Simulation summary

| crystal | symmetry | method | remark | average electron effective mass [m₀] |
|---|---|---|---|---|
| Li12TaBi3O16 | R3m | r2SCAN | - | 0.69 |
| PdNiPt$_2$Hf$_4$Ge$_4$ | Cm | LDA | doubtful | 1.07 |
| Br$_2$ICl | C2/m | mTASK | doubtful | 2.57 |
| Cs$_3$RbNa$_2$As$_2$ (cesium rubidium sodium arsenide) | P3m1 | WC | - | 0.13 |